Computed values

Cr1 Mn1 Se4 (P2/m) by r2SCAN+rVV10 → per-atom electron population of the occupied Mn(3d) states 5.3, EF-referenced center of mass of the occupied Mn 3d partial DOS -3.31 eV, per-atom electron population of the occupied Cr(3d) states 4.8, EF-referenced center of mass of the occupied Cr 3d partial DOS -2.10 eV, per-atom electron population of the occupied Se(4p) states 4.4, EF-referenced center of mass of the occupied Se 4p partial DOS -2.88 eV
Fe1 Ir1 O6 Sn1 (P-31c) by r2SCAN+U → per-atom electron population of the occupied Ir(5d) states 6.4, EF-referenced center of mass of the occupied Ir 5d partial DOS -4.38 eV, per-atom electron population of the occupied O(2p) states 5.0, EF-referenced center of mass of the occupied O 2p partial DOS -3.98 eV
Co3 Sn1 Ti2 (P-3m1) by DFT-r2SCAN → per-atom electron population of the occupied Sn(5p) states 3.3, EF-referenced center of mass of the occupied Sn 5p partial DOS -4.16 eV
Cr4 Ru1 Ta5 (P4/mmm) by DFT-r2SCAN → per-atom electron population of the occupied Ta(5d) states 3.9, EF-referenced center of mass of the occupied Ta 5d partial DOS -2.42 eV, per-atom electron population of the occupied Cr(3d) states 5.2, EF-referenced center of mass of the occupied Cr 3d partial DOS -1.59 eV, per-atom electron population of the occupied Ru(4d) states 7.3, EF-referenced center of mass of the occupied Ru 4d partial DOS -3.33 eV
Ni1 P1 Ti1 (P2_1/m) by DFT-r2SCAN → per-atom electron population of the occupied Ti(3d) states 3.1, EF-referenced center of mass of the occupied Ti 3d partial DOS -2.60 eV, per-atom electron population of the occupied Ni(3d) states 8.8, EF-referenced center of mass of the occupied Ni 3d partial DOS -2.84 eV, per-atom electron population of the occupied P(3p) states 3.9, EF-referenced center of mass of the occupied P 3p partial DOS -5.37 eV
Cu1 I1 O6 Sr2 (I4/m) by DFT-r2SCAN → per-atom electron population of the occupied Cu(3d) states 9.5, EF-referenced center of mass of the occupied Cu 3d partial DOS -1.39 eV, per-atom electron population of the occupied I(5p) states 1.6, EF-referenced center of mass of the occupied I 5p partial DOS -8.29 eV, per-atom electron population of the occupied O(2p) states 5.0, EF-referenced center of mass of the occupied O 2p partial DOS -4.37 eV
CuBr-IV (P4/nmm) by r2SCAN+rVV10 → per-atom electron population of the occupied Cu(3d) states 9.9, occupied Cu 3d band centre relative to the VBM -1.42 eV, per-atom electron population of the occupied Br(4p) states 5.5, occupied Br 4p band centre relative to the VBM -4.17 eV
C20H12ClO2PS (P-1) by r2SCAN+rVV10 → per-atom electron population of the occupied C(2p) states 2.8, occupied C 2p band centre relative to the VBM -5.06 eV, per-atom electron population of the occupied H(1s) states 0.7, occupied H 1s band centre relative to the VBM -6.04 eV, per-atom electron population of the occupied P(3p) states 1.9, occupied P 3p band centre relative to the VBM -4.62 eV
Pd8AuZn2 (C2/m) by DFT-r2SCAN → per-atom electron population of the occupied Pd(4d) states 9.4, EF-referenced center of mass of the occupied Pd 4d partial DOS -2.41 eV, per-atom electron population of the occupied Au(5d) states 9.7, EF-referenced center of mass of the occupied Au 5d partial DOS -4.05 eV, per-atom electron population of the occupied Zn(3d) states 10, EF-referenced center of mass of the occupied Zn 3d partial DOS -6.95 eV
F8 O1 V2 (P2/c) by r2SCAN+rVV10 → per-atom electron population of the occupied V(3d) states 2.7, occupied V 3d band centre relative to the VBM -3.57 eV, per-atom electron population of the occupied O(2p) states 4.6, occupied O 2p band centre relative to the VBM -1.54 eV, per-atom electron population of the occupied F(2p) states 5.4, occupied F 2p band centre relative to the VBM -2.29 eV
La4 Sb3 Se1 (P2/c) by r2SCAN+rVV10 → per-atom electron population of the occupied La(5d) states 2.0, per-atom electron population of the occupied La(4f) states 0.2, EF-referenced center of mass of the occupied La 4f partial DOS -1.94 eV, per-atom electron population of the occupied Sb(5s) states 1.5, EF-referenced center of mass of the occupied Sb 5s partial DOS -9.08 eV, per-atom electron population of the occupied Sb(5p) states 3.7
Cs2 Nb2 O7 Ra1 (C2/m) by DFT-r2SCAN → per-atom electron population of the occupied Cs(5p) states 5.9, occupied Cs 5p band centre relative to the VBM -7.02 eV, per-atom electron population of the occupied Nb(4d) states 2.6, occupied Nb 4d band centre relative to the VBM -3.21 eV, per-atom electron population of the occupied O(2p) states 5.0, occupied O 2p band centre relative to the VBM -1.91 eV
As2 Cs2 Mo1 O9 (P-1) by DFT-r2SCAN → per-atom electron population of the occupied Cs(5p) states 6.0, occupied Cs 5p band centre relative to the VBM -5.54 eV, per-atom electron population of the occupied Mo(4d) states 3.4, occupied Mo 4d band centre relative to the VBM -3.87 eV, per-atom electron population of the occupied As(4s) states 0.5, occupied As 4s band centre relative to the VBM -8.23 eV
Ca2 P3 Pt4 (I-4m2) by DFT-r2SCAN → per-atom electron population of the occupied Pt(5d) states 9.0, EF-referenced center of mass of the occupied Pt 5d partial DOS -3.89 eV, per-atom electron population of the occupied P(3p) states 3.9, EF-referenced center of mass of the occupied P 3p partial DOS -4.81 eV
Ba3Au3In (C2/m) by DFT-r2SCAN → per-atom electron population of the occupied Ba(5p) states 6.0, EF-referenced center of mass of the occupied Ba 5p partial DOS -14.26 eV, per-atom electron population of the occupied Au(5d) states 9.8, EF-referenced center of mass of the occupied Au 5d partial DOS -4.57 eV, per-atom electron population of the occupied In(5s) states 1.6, EF-referenced center of mass of the occupied In 5s partial DOS -5.16 eV
Al3 Mn1 Sc2 (R-3m) by DFT-r2SCAN → per-atom electron population of the occupied Sc(3d) states 1.8, EF-referenced center of mass of the occupied Sc 3d partial DOS -1.50 eV, per-atom electron population of the occupied Mn(3d) states 5.7, EF-referenced center of mass of the occupied Mn 3d partial DOS -2.70 eV, per-atom electron population of the occupied Al(3p) states 2.6, EF-referenced center of mass of the occupied Al 3p partial DOS -3.05 eV
beta-GaSe by r2SCAN+rVV10 → per-atom electron population of the occupied Ga(4s) states 1.1, occupied Ga 4s band centre relative to the VBM -6.87 eV, per-atom electron population of the occupied Ga(4p) states 1.8, per-atom electron population of the occupied Se(4p) states 4.4, occupied Se 4p band centre relative to the VBM -3.28 eV
As1 Ba1 Pd1 (P6_3/mmc) by r2SCAN+rVV10 → per-atom electron population of the occupied As(4p) states 4.3, EF-referenced center of mass of the occupied As 4p partial DOS -2.24 eV
Al1 Pt7 Si2 (I4/mmm) by DFT-r2SCAN → per-atom electron population of the occupied Pt(5d) states 9.0, EF-referenced center of mass of the occupied Pt 5d partial DOS -3.83 eV, per-atom electron population of the occupied Al(3p) states 2.1, EF-referenced center of mass of the occupied Al 3p partial DOS -4.80 eV, per-atom electron population of the occupied Si(3p) states 2.8, EF-referenced center of mass of the occupied Si 3p partial DOS -5.47 eV
Cu1 F7 Ir1 Na2 (Imma) by DFT-r2SCAN → per-atom electron population of the occupied Cu(3d) states 9.1, occupied Cu 3d band centre relative to the VBM -2.68 eV, per-atom electron population of the occupied Ir(5d) states 6.9, occupied Ir 5d band centre relative to the VBM -1.96 eV, per-atom electron population of the occupied F(2p) states 5.7, occupied F 2p band centre relative to the VBM -5.27 eV
Nb1 S4 Tl3 (P-1) by r2SCAN+rVV10 → per-atom electron population of the occupied Tl(6s) states 1.9, occupied Tl 6s band centre relative to the VBM -3.73 eV, per-atom electron population of the occupied Tl(6p) states 0.9, per-atom electron population of the occupied Nb(4d) states 3.8, per-atom electron population of the occupied S(3p) states 4.5, occupied S 3p band centre relative to the VBM -1.71 eV
Cu1 P2 Rb5 (R-3m) by r2SCAN+rVV10 → per-atom electron population of the occupied Rb(4p) states 6.0, occupied Rb 4p band centre relative to the VBM -12.63 eV, per-atom electron population of the occupied Cu(3d) states 9.8, occupied Cu 3d band centre relative to the VBM -2.17 eV, per-atom electron population of the occupied P(3p) states 4.7, occupied P 3p band centre relative to the VBM -1.15 eV
CePtSn (P-62m) by DFT-r2SCAN → per-atom electron population of the occupied Ce(5d) states 2.2, EF-referenced center of mass of the occupied Ce 5d partial DOS -2.98 eV, per-atom electron population of the occupied Ce(4f) states 1.2, EF-referenced center of mass of the occupied Ce 4f partial DOS -0.37 eV, per-atom electron population of the occupied Pt(5d) states 8.9, EF-referenced center of mass of the occupied Pt 5d partial DOS -3.82 eV
Ba11 P10 (Immm) by r2SCAN+rVV10 → per-atom electron population of the occupied Ba(5p) states 6.0, occupied Ba 5p band centre relative to the VBM -13.26 eV, per-atom electron population of the occupied P(3p) states 4.6, occupied P 3p band centre relative to the VBM -1.65 eV
In21 Pd10 Th4 (C2/m) by DFT-r2SCAN → per-atom electron population of the occupied Th(6d) states 2.9, EF-referenced center of mass of the occupied Th 6d partial DOS -2.69 eV, per-atom electron population of the occupied Th(5f) states 0.5, EF-referenced center of mass of the occupied Th 5f partial DOS -1.71 eV, per-atom electron population of the occupied Pd(4d) states 9.3, EF-referenced center of mass of the occupied Pd 4d partial DOS -3.54 eV
Ga1 Ir2 Ni1 (P4/mmm) by DFT-r2SCAN → per-atom electron population of the occupied Ir(5d) states 8.1, EF-referenced center of mass of the occupied Ir 5d partial DOS -3.40 eV, per-atom electron population of the occupied Ni(3d) states 8.7, EF-referenced center of mass of the occupied Ni 3d partial DOS -2.42 eV, per-atom electron population of the occupied Ga(4s) states 1.1, EF-referenced center of mass of the occupied Ga 4s partial DOS -8.40 eV
Pt1 Rh2 Sb1 (Immm) by DFT-r2SCAN → per-atom electron population of the occupied Sb(5p) states 3.1, EF-referenced center of mass of the occupied Sb 5p partial DOS -5.24 eV
Al3 Au2 Mg1 (Pmc2_1) by DFT-r2SCAN → per-atom electron population of the occupied Au(5d) states 9.6, EF-referenced center of mass of the occupied Au 5d partial DOS -6.06 eV, per-atom electron population of the occupied Al(3p) states 2.4, EF-referenced center of mass of the occupied Al 3p partial DOS -4.07 eV
Bi2 Mn1 O6 Ti1 (Pm) by r2SCAN+U → per-atom electron population of the occupied Bi(6s) states 1.7, occupied Bi 6s band centre relative to the VBM -9.13 eV, per-atom electron population of the occupied Bi(6p) states 1.4, occupied Bi 6p band centre relative to the VBM -4.30 eV, per-atom electron population of the occupied Mn(3d) states 5.2, occupied Mn 3d band centre relative to the VBM -2.02 eV
MnAu6Sn (P4/mmm) by DFT-r2SCAN → per-atom electron population of the occupied Sn(5p) states 2.9, EF-referenced center of mass of the occupied Sn 5p partial DOS -3.96 eV
La6Zn2N (P21/c) by DFT-r2SCAN → per-atom electron population of the occupied N(2p) states 3.9, EF-referenced center of mass of the occupied N 2p partial DOS -3.40 eV
Ag2 Gd1 O4 (C2/c) by DFT-r2SCAN → per-atom electron population of the occupied O(2p) states 4.9, occupied O 2p band centre relative to the VBM -3.19 eV